Simulation summary

* aqueous-phase Ge–Cl scission of Ge(OH)3-Cl by the OH⁻ ion, 3 extra explicit H2O, [etchant] = 1 M, associative pathway: ωB97M-V/C-PCM//B3LYP-D4 (remark: this method missed its lab check) Gibbs energy barrier at 25 °C (largest rise from the reactants or any minimum reached first) 31.3 kJ/mol, log10 of the Eyring rate per bond in s⁻¹ (25 °C, 1 mol/L of etchant) 7.3
* splitting of the Si–Si linkage in Si(SiH3)F2-SiH3 (a molecular model of silicon) by the combined action of HF and H3O⁺ in water, associative reaction path, 1 M etchant as a preformed complex, 3 added explicit waters: r2SCAN-D4/SMD//B3LYP-D4 (remark: this method missed its lab check) Gibbs energy barrier at 25 °C (largest rise from the reactants or any minimum reached first) 107.7 kJ/mol, log10 of the Eyring rate per bond in s⁻¹ (25 °C, 1 mol/L of preassociated etchant) -6.1
* the aqueous cleavage of the Si-O bond of Si(CH3)2(OH)-OH (a cluster model of a low-k organosilicate) by H3PO4, 3 further explicit waters, etchant at 1 mol/L, direct path with no adduct: ωB97M-V/SMD//B3LYP-D4 (remark: this method missed its lab check) Gibbs energy barrier at 25 °C (largest rise from the reactants or any minimum reached first) 90.1 kJ/mol, log10 of the Eyring rate per bond in s⁻¹ (25 °C, 1 mol/L of etchant) -3.0, log10 of the second-order Eyring rate constant per bond in L mol⁻¹ s⁻¹ (25 °C, dilute limit) -3.0
* reaction in which the OH⁻ anion, accompanied by the N(CH3)4⁺ cation, splits the Si–O bond of Si(CH3)3–OSiH3 (a cluster model of a low-permittivity organosilicate) in water, associative reaction path, 1 M etchant as a preformed complex, 3 added explicit waters: r2SCAN-D4/SMD//B3LYP-D4 (remark: this method missed its lab check) Gibbs energy barrier at 25 °C (largest rise from the reactants or any minimum reached first) 71.5 kJ/mol, log10 of the Eyring rate per bond in s⁻¹ (25 °C, 1 mol/L of preassociated etchant) 0.3
* aqueous cleavage of the Si-H bond of Si(OSiH3)(SiH3)(OH)-H (a cluster model of silicon with oxygen) by water, +3 explicit H2O, pure H2O, associative, not the lowest path found: DLPNO-CCSD(T)/CBS//B3LYP-D4 plus ωB97M-V/SMD solvation (remark: this method missed its lab check) Gibbs energy barrier at 25 °C (largest rise from the reactants or any minimum reached first) 107.7 kJ/mol
* SiH2(GeH3)-GeH3 + HF2⁻ + NH4⁺ reaction (aqueous, Si-Ge cleavage, SiGe cluster model), with 3 extra waters treated explicitly, 1 mol L⁻¹ preassembled etchant, via an associative path other than the lowest path identified: PBE0-D3(BJ)/SMD//B3LYP-D4 (remark: this method missed its lab check; ωB97M-V's barriers for Ge and SiGe are far above those from measured etch rates) Gibbs energy barrier at 25 °C (largest rise from the reactants or any minimum reached first) 98.8 kJ/mol
* aqueous cleavage of the Si-N bond of Si(SiH3)(NH2)2-NHSiH3 (a cluster model of silicon-rich nitride) by acid hydrolysis with H3O⁺, 3 extra explicit H2O, [etchant] = 1 M, associative pathway: ωB97M-V/C-PCM//B3LYP-D4 (remark: this method missed its lab check; probably overstates the barrier, as another protonated group would leave first; ωB97M-V's Si-N barriers are far below those from measured etch rates) Gibbs energy barrier at 25 °C (largest rise from the reactants or any minimum reached first, even off the path) 66.0 kJ/mol, log10 of the Eyring rate per bond in s⁻¹ (25 °C, 1 mol/L of etchant) 1.2
* aqueous-phase reaction of H2F3⁻ with Si(SiH3)F2-SiH3 (Si cluster model) that breaks the Si-Si bond, plus 3 explicit H2O, etchant conc. 1 M, proceeding associatively on a path other than the lowest found: DLPNO-CCSD(T)/CBS//B3LYP-D4 plus ωB97M-V/SMD solvation (remark: this method missed its lab check; rough, as a constrained structure stands in for a saddle) Gibbs energy barrier at 25 °C (largest rise from the reactants or any minimum reached first) 86.8 kJ/mol